Computed values

Task: estimate the r²SCAN result for LaScPd5PtSi (Cm) (remark: doubtful: the cell and its end members may not have kept one structure).
Answer: energy of mixing from La2Pd5PtSi and Sc2Pd5PtSi in the Cm structure 21.34 meV/atom